compound & system & theory & remark & result \\
\hline
clean Si(100)-p(2×2) with buckled dimers & one impact of a neutral 15 eV Ar atom, normal incidence, impact parameters 1.79 Å to top-layer Si and 0.84 Å to Si at depth 1.4 Å, slab at 0 K, depth measured from the topmost host atom, positive inward & r²SCAN molecular dynamics & one trajectory, not a mean & distance from the projectile to its nearest atom (at 44.7 fs) 1.97 Å; distance from the projectile to its nearest atom (at 53.8 fs) 2.09 Å; distance from the projectile to its nearest atom (at 84.1 fs) 2.07 Å; distance from the projectile to its nearest atom (at 108.1 fs) 2.58 Å; distance from the projectile to its nearest atom (at 126.1 fs) 2.95 Å; distance from the projectile to its nearest atom (at 162.1 fs) 3.93 Å \\
W(100) without adsorbates & one impact of a neutral 15 eV He atom, incidence along the surface normal, impact parameters of 1.81 Å and 1.89 Å with respect to two first-layer W atoms, surface temperature 0 K, depth counted downward from the top host atom & r²SCAN molecular dynamics & one trajectory, not a mean & distance from the projectile to its nearest atom (at 0.5 fs) 3.52 Å; distance from the projectile to its nearest atom (at 2.9 fs) 2.98 Å; distance from the projectile to its nearest atom (at 5.4 fs) 2.50 Å; distance from the projectile to its nearest atom (at 7.8 fs) 2.10 Å; distance from the projectile to its nearest atom (at 10.4 fs) 1.86 Å; distance from the projectile to its nearest atom (at 13.2 fs) 1.72 Å \\
bare Pt(111) & one impact of a neutral 6.8 eV Xe atom, incident at 45° from the normal, on a line that passes 1.61 Å from Pt at the top and 0.84 Å from Pt at the top, slab at 0 K, depths below the host's highest atom, negative above it & r²SCAN molecular dynamics & one trajectory, not a mean & distance from the projectile to its nearest atom (at 135.5 fs) 2.62 Å; distance from the projectile to its nearest atom (at 186.9 fs) 2.75 Å; distance from the projectile to its nearest atom (at 236.4 fs) 3.36 Å; distance from the projectile to its nearest atom (at 310.3 fs) 4.17 Å; distance from the projectile to its nearest atom (at 359.8 fs) 4.63 Å \\
clean monoclinic HfO2(-111) surface & one impact of a neutral 25 eV Ar atom, incident along the normal, aimed at a point 0.1 Å from the highest Hf atom, on a line that passes 1.69 Å from O at the top and 0.10 Å from Hf 0.9 Å below the top, slab at 0 K, depths below the host's highest atom, negative above it & r²SCAN molecular dynamics & one trajectory, not a mean & distance from the projectile to its nearest atom (at 1.2 fs) 3.90 Å; distance from the projectile to its nearest atom (at 7.1 fs) 3.33 Å; distance from the projectile to its nearest atom (at 13 fs) 2.79 Å; distance from the projectile to its nearest atom (at 19 fs) 2.33 Å; distance from the projectile to its nearest atom (at 25.2 fs) 1.84 Å; distance from the projectile to its nearest atom (at 31.1 fs) 1.57 Å \\
rearranged form of amorphous SiO2 with F & one impact of a neutral 25 eV Ar atom, incident along the normal, aimed at a point 0.1 Å from the middle of the widest gap between the top atoms, on a line that passes 1.84 Å from F 0.5 Å below the top and 1.56 Å from O 1.2 Å below the top, slab at 0 K, depths below the host's highest atom, negative above it & r²SCAN molecular dynamics & one trajectory, not a mean; a learned potential made the glass & distance from the projectile to its nearest atom (at 1.2 fs) 3.25 Å; distance from the projectile to its nearest atom (at 7.1 fs) 2.74 Å; distance from the projectile to its nearest atom (at 13 fs) 2.31 Å; distance from the projectile to its nearest atom (at 19.2 fs) 2.06 Å; distance from the projectile to its nearest atom (at 25.8 fs) 1.97 Å; distance from the projectile to its nearest atom (at 32.8 fs) 2.25 Å \\